LAK run on tetragonal Ag1 Hf1 Zr2 [P4/mmm, no. 123] finished: electronic density of states near the Fermi level (within about 0.2 eV) = 0.756 states/eV per atom, mean Fermi velocity ⟨v_F⟩ = 2.804 10⁵ m/s
HISS+SOC run on hexagonal Co1 Hf3 S1 Se1 Ti3 [P6̄, no. 174], -0.8% biaxial strain in the (0001) plane finished: electronic density of states near the Fermi level (within about 0.2 eV) = 0.378 states/eV per atom
HSE run on monoclinic Ag1 Cu1 Mg1 Zn6 [Cm, no. 8], +1.5% biaxial strain in the (010) plane, other dimensions held finished: electronic density of states near the Fermi level (within about 0.2 eV) = 0.225 states/eV per atom
GGA-PBEsol run on Mo4Co3Ir [Pmm2] finished: electronic density of states near the Fermi level (within about 0.2 eV) = 0.921 states/eV per atom
r²SCAN run on In4Se3 [R-3m], on the lattice of Bi4Se3 finished: electronic density of states near the Fermi level (within about 0.2 eV) = 0.323 states/eV per atom
v2-sregTM run on monoclinic Mo2 S3 Se3 Ta1 [Cm, no. 8], +0.5% biaxial strain in the (001) plane finished: electronic density of states near the Fermi level (within about 0.2 eV) = 0.339 states/eV per atom
GGA-PBEsol run on orthorhombic Al4 Rh1 Ru1 [Cmmm, no. 65] finished: electronic density of states near the Fermi level (within about 0.2 eV) = 0.525 states/eV per atom
rev-vdW-DF2 run on AsS2 [P-3m1] finished: electronic density of states near the Fermi level (within about 0.2 eV) = 0.474 states/eV per atom, mean Fermi velocity ⟨v_F⟩ = 4.730 10⁵ m/s, polycrystalline shear modulus in the Voigt-Reuss-Hill approximation = 17.62 GPa, Young's modulus (Voigt–Reuss–Hill average) = 46.00 GPa, energy relative to the P21 phase = 108.7 meV atom⁻¹, Voigt-Reuss-Hill Poisson ratio ν_VRH = 0.305